Calculated properties

Task: estimate the HSE06 on r2SCAN geometries result for a Zn atom (bonded to 4 O; 3.22 Å from the defect) at interstitial H (charge -1; as H on metal; nearest metals Ga at 1.6 Å, In at 2.1 Å, Zn at 2.6 Å, Zn at 3.2 Å and Zn at 3.3 Å) in amorphous InGaZnO4 (cooled at 3 K/ps) (remark: such values missed their lab check; a learned potential made the glass; usually not the lowest form at this charge; includes a lasting rearrangement of the glass; the sign means little, as η is near 1).
Answer: ⁶⁷Zn NMR quadrupolar coupling parameter C_Q -17.8 MHz

Task: estimate the LAK on r2SCAN geometries result for a Zn atom (bonded to 4 O; 2.78 Å from the defect) at an O vacancy holding two H (charge +2; as one H on metal and a hydroxyl; the missing O was bonded to 3 In and 1 Zn; nearest metals Zn at 2.1 Å, In at 2.1 Å, In at 2.2 Å, In at 2.7 Å and Zn at 2.8 Å) in amorphous In-Zn mixed oxide with a molar In-to-Zn ratio of 1:3 (remark: such values missed their lab check; a learned potential made the glass).
Answer: ⁶⁷Zn NMR quadrupolar coupling parameter C_Q 25.4 MHz

Task: estimate the LAK on r2SCAN geometries result for a Zn atom (bonded to 5 O; 3.73 Å from the defect) at an O vacancy holding one H (charge +1; as H on metal; the missing O was bonded to 2 In and 1 Zn; nearest metals In at 2.0 Å, Zn at 2.1 Å, In at 2.1 Å, Ga at 3.5 Å and In at 3.5 Å) in In-Ga-Zn oxide (amorphous, 4:2:3 metal atomic ratio) (remark: such values missed their lab check; a learned potential made the glass).
Answer: ⁶⁷Zn NMR quadrupolar coupling parameter C_Q 21.4 MHz

Task: estimate the LAK on r2SCAN geometries result for a Zn atom (bonded to 4 O; 3.91 Å from the defect) at interstitial H (charge -1; as H on metal; nearest metals Zn at 1.5 Å, In at 2.0 Å, In at 3.3 Å, Zn at 3.6 Å and In at 3.7 Å) in amorphous In-Ga-Zn oxide (In:Ga:Zn = 1:1:2) (remark: such values missed their lab check; a learned potential made the glass; usually not the lowest form at this charge; includes a lasting rearrangement of the glass; the sign means little, as η is near 1).
Answer: ⁶⁷Zn NMR quadrupolar coupling parameter C_Q 13.8 MHz